First-principles data

Crystal, Space group, Case, Theory, Remark, Result
amorphous InGaZnO4 quenched at 3 K/ps, -, "Zn atom (neighbours O at 1.96, 2.02 and 2.03 Å; H at 1.61 Å; nearest metal Zn at 2.65 Å; 1.61 Å from the defect) at an O vacancy with one H 2.1 Å away (charge -1; as H on metal; the missing O was bonded to 2 In, 1 Ga and 1 Zn; the metals nearest to the vacant site are In at 1.3 Å, In at 2.1 Å, Ga at 2.3 Å, Zn at 2.7 Å and Ga at 3.4 Å)", DFT-r2SCAN, "not checked against measurements; a learned potential made the glass; metals trap two of the electrons, and in HSE06 such forms are almost never as stable as charge +1; without the cell's charged background, about 0.2 eV higher per unit of positive charge; with the core hole its sign may differ", "Zn 1s BE shift (initial state only) vs. mean Zn BE of the defect-free film 0.63 eV; Zn 1s binding energy shift without final-state effects, relative to the same atom in the absence of the defect 0.53 eV"
tetragonal WSi2, "I4/mmm, #139", "substitutional Hf on the W site (HfW), element-rich limits at μi = μi(pure element) or where a vacancy formation energy reaches zero, other compounds neglected", PBEsol on r2SCAN geometries, not checked against measurements; may not be converged with the cell's size, "solution energy of Hf under W-rich conditions, relative to bulk Hf 0.34 eV; solution energy of Hf under Si-rich conditions, relative to bulk Hf -1.00 eV"
amorphous In-Ga-Zn oxide (In:Ga:Zn = 2:3:1), -, "Ga atom (bonded to 4 O; 3.72 Å from the defect) at an O vacancy holding one H (charge +1; as H on metal; the missing O was bonded to 2 Ga and 1 Zn; nearest metals Ga at 1.7 Å, Zn at 2.2 Å, Ga at 2.2 Å, Zn at 2.8 Å and Ga at 3.2 Å)", DFT-r2SCAN, such values missed their lab check; a learned potential made the glass; includes a lasting rearrangement of the glass, gallium-71 quadrupolar coupling C_Q -16.0 MHz; electric-field-gradient (EFG) asymmetry η 0.18
Fe3(CO)9S2 in solid form, -, "molecular crystal, space group P-1, Z = 2 in the primitive cell", rev-vdW-DF2, -, shortest intermolecular d(Fe···O) 3.85 Å
OH-terminated α-cristobalite SiO2(101) bearing 4.9 single Si–OH groups per square nanometer, -, "C atom (in C4H13N2O3Si; bonded to 3 H and N; one of 4 alike) of the adsorbed product of the step O-SiH(NMe2)2* + O3 → O-Si(NMe2)2(OOOH)* (earlier: SiH(NMe2)3 binds at O-H and loses NMe2 as HNMe2), surface coverage 0.61 nm⁻²", PBEsol ΔSCF on r2SCAN+rVV10 geometries, not checked against measurements; the product may have lower forms, C 1s core-level shift relative to C bonded to 3 H and N in gas-phase SiH(NMe2)3 0.00 eV
hydrogen-free a-SiOC containing 9 at.% carbon (Si42C10O64 cell), -, "reaction Si-C + HCl → Si-Cl + H-C of one molecule with one Si-C bond, scission of one typical 1.89 Å bond, first shell of attacked Si: 2 O + 2 C, of departing C: 4 Si, Si–C–Si angles involving this bond 82°, 112° and 120°", r2SCAN on r2SCAN+rVV10 geometries, not checked against measurements; the glass is a bond-switching model, reactant complex energy with respect to the isolated molecule and the empty glass -0.19 eV
bulk diffusion of Zr in fcc Rh, -, -, DFT-r2SCAN, this method missed its lab check, E(substitutional Zr) − E(most stable Zr state there) 0.00 eV; excess energy of the Zr_Rh–V_Rh defect complex over the most favorable Zr state there 1.65 eV
isolated W adatom on the bare TiC(100) surface, -, -, RPBE, the same calculation in r2SCAN+rVV10 missed its lab check on barriers, activation energy for adatom hopping along the easiest direction 1.298 eV
hexagonal TaN, "P-62m, #189", "C interstitial (C_i), minimum-energy position, for CH4 decomposing to dissolved C and free H2", RPBE on rescaled r2SCAN geometries, "not checked against measurements; the lowest interstitial has a host atom off its site, which may take a high barrier to reach; in the undisturbed crystal it would dissolve less, bind to vacancies much more strongly and perhaps move faster", solution energy without ZPE correction 3.29 eV; solution energy including r2SCAN zero-point energy 2.77 eV
amorphous oxide of Ga and Zn in the atomic ratio 5:1, -, "O atom (bonded to 3 Ga; 3.20 Å from the defect) at an O vacancy (charge 0; the missing O was bonded to 1 Ga and 2 Zn; nearest metals Ga at 1.5 Å, Zn at 1.6 Å, Zn at 2.5 Å, Ga at 3.2 Å and Ga at 3.5 Å)", DFT-r2SCAN, not checked against measurements; a learned potential made the glass; with the core hole its sign may differ, "O 1s BE shift (initial state only) vs. mean O BE of the defect-free film -0.25 eV; O 1s binding energy shift without final-state effects, relative to the same atom in the absence of the defect -0.32 eV"
solid Mn(C5H5)(C3H2F2)(CO)2 (C3H2F2 has SMILES C=C=C(F)F), -, "molecular crystal, space group P-1, Z = 2 in the primitive cell", PBE0-D4//rev-vdW-DF2, "the same calculation in rev-vdW-DF2 missed its lab check on differences between like compounds; melting and decomposition are ignored; this method overstates metal-organics' vapor pressures, on average over tenfold", log10 of the vapor pressure in Pa at 0 °C 1.5; log10 of the vapor pressure in Pa at 25 °C 2.7; log10 of the vapor pressure in Pa at 50 °C 3.8; log10 of the vapor pressure in Pa at 100 °C 5.4; T_sub(P_vap = 1 Torr) 285 K
normal spinel MgAl2O4, -, substitutional Cd on the Mg site (CdMg), DD-RSH-CAM, -, PL band width W(300 K) for electron capture by the +1 state 0.81 eV